Calculated properties

A (001)-oriented surface of BaCO3 (Pnma, #62) (4.4 Å film) was studied in PBE+D3(BJ), where its conduction band minimum below the vacuum level equals 0.93 eV.
Within PBE, the (010) surface of Li2HfO3 (C2/c) (8.9 Å film) is found to have a conduction band minimum below the vacuum level of 2.30 eV.
Within vdW-DF, an atomically thin sheet of BiSbTe3 (R3m, #160) (3 layers) (remark: doubtful) is found to have a conduction band minimum below the vacuum level of 4.34 eV.
An atomically thin sheet of MnCdBr2Cl2 was studied in rSCAN, where its conduction band minimum below the vacuum level equals 3.87 eV.
A (100)-oriented surface of monoclinic ZrO2 (10.1 Å film) was studied in PBE, where its conduction band minimum below the vacuum level equals 3.72 eV. In experiments on ZrO2 (phase not stated), the electron affinity is 2.5 eV.
A (0001)-oriented surface of α-Al2O3 (R-3c, #167) (4.4 Å film) was studied in PBE, where its conduction band minimum below the vacuum level equals 2.22 eV. As measured, Al2O3 (phase not stated) has an electron affinity of 1.92 eV.
An atomically thin sheet of BiSb3Se2Te4 (Pm, #6) (1 layer) was studied in PBE+D3 (remark: doubtful), where its conduction band minimum below the vacuum level equals 4.11 eV.
Within HSE06@PBE, a (100)-oriented surface of indium gallium arsenide InGa2As3 (Imm2, #44) (6.1 Å film) is found to have a conduction band minimum below the vacuum level of 4.49 eV.
A sheet of 4H-SnS2 (P63mc) (2 layers) was studied in PBE+D3, where its conduction band minimum below the vacuum level equals 5.21 eV. In the lab, SnS2 (P-3m1) shows an electron affinity of 4.16 eV (single crystal, 300 K, slight surface contamination, possible band bending, XPS and IPES).
A (0001)-oriented surface of phenacite-type Ge3N4 (6.2 Å film) was studied in HSE06@PBE, where its conduction band minimum below the vacuum level equals 4.64 eV.
Within PBEsol, a (100)-oriented surface of yttrium scandium indium nitride YSc2In3N6 (C2/m, #12) (13.9 Å film) is found to have a conduction band minimum below the vacuum level of 3.01 eV.
A sheet of HfZrSe4 (P21/m) (2 layers) was studied in LDA, where its conduction band minimum below the vacuum level equals 5.45 eV.
Within LDA, a (11-20)-oriented surface of copper gallium sulfide CuGaS2 (P3m1, #156) (5.6 Å film) is found to have a conduction band minimum below the vacuum level of 4.64 eV.
An atomically thin sheet of Ga2SeS (P-3m1, #164) (2 layers) was studied in HSE06@PBE, where its conduction band minimum below the vacuum level equals 3.40 eV.
Within PBEsol, the (100) surface of ScAlO3 (C2/m) (18.5 Å film) is found to have a conduction band minimum below the vacuum level of 2.27 eV.
The (11-20) surface of GaAlNAs (R3m) (3.6 Å film) was studied in PBEsol, where its conduction band minimum below the vacuum level equals 3.63 eV.
Within LDA, a (10-10)-oriented surface of wurtzite InP (P63mc, #186) (3.6 Å film) is found to have a conduction band minimum below the vacuum level of 3.73 eV. Measurements on InP (cubic, F-43m) find an electron affinity of 4.4 eV.
An atomically thin sheet of BiSb3Te6 (Cm, #8) (1 layer) was studied in LDA, where its conduction band minimum below the vacuum level equals 4.48 eV.
Within HSE06@PBE, an atomically thin sheet of claudetite (As2O3) (P21/c, #14) (1 layer) is found to have a conduction band minimum below the vacuum level of 1.43 eV.
Within HSE06@PBE, a (010)-oriented surface of Be4Mg2P3N (Cm, #8) (5.3 Å film) is found to have a conduction band minimum below the vacuum level of 3.85 eV.
A (100)-oriented surface of SnGeSi (C2/m, #12) (12.4 Å film, hydrogen-capped) was studied in LDA, where its conduction band minimum below the vacuum level equals 4.16 eV.
Within PBE, a (110)-oriented surface of aluminum antimonide AlSb (10.9 Å film) is found to have a conduction band minimum below the vacuum level of 4.34 eV. Measurements on it find an electron affinity of 3.65 eV (single crystal, (110) face, photoelectric threshold minus gap).
Within PBEsol, a (111)-oriented surface of vacancy-ordered double perovskite SnCs2Br6 (6.2 Å film) is found to have a conduction band minimum below the vacuum level of 4.52 eV.
Within LDA, a slab cut parallel to the (110) plane of Si2N2O (about 14 Å thick, with Sb for the outermost N) is found to have a conduction band minimum below the vacuum level of 4.51 eV.
An atomically thin sheet of cadmium chloride CdCl2 (R-3m, #166) (1 layer) was studied in r2SCAN+D3(BJ), where its conduction band minimum below the vacuum level equals 3.68 eV.
The (110) surface of fluorite CdF2 (Fm-3m) (15.2 Å film) was studied in PBEsol, where its conduction band minimum below the vacuum level equals 4.58 eV. Measurements on CdF2 (fluorite, Fm-3m) find an electron affinity of 4 eV (single crystal, photoemission yield).
Within HSE06@PBE, a (100)-oriented surface of cadmium zinc oxide CdZnO2 (Pmn21, #31) (6.8 Å film) is found to have a conduction band minimum below the vacuum level of 4.83 eV.
Within PBEsol, a (110)-oriented surface of strontium calcium osmium hydride SrCaOsH6 (F-43m, #216) (10.4 Å film) is found to have a conduction band minimum below the vacuum level of 1.96 eV.
A (110)-oriented surface of gallium phosphide GaP (5.8 Å film) was studied in PBEsol, where its conduction band minimum below the vacuum level equals 5.09 eV. In experiments on it, the electron affinity is 3.45 eV (single crystal, (110) face, cleaved surface, approximate preliminary value, photoemission).
Within r2SCAN+D3(BJ)-ATM, a (010)-oriented surface of indium gallium aluminum nitride InGa4AlN6 (Cm, #8) (4.9 Å film) is found to have a conduction band minimum below the vacuum level of 4.30 eV.
Within PBEsol, a (001)-oriented surface of yttrium niobium oxide YNbO4 (P2/c, #13) (10.5 Å film) is found to have a conduction band minimum below the vacuum level of 3.73 eV.
A (11-20)-oriented surface of AlIn2P2As (P3m1, #156) (8.3 Å film) was studied in LDA, where its conduction band minimum below the vacuum level equals 4.14 eV.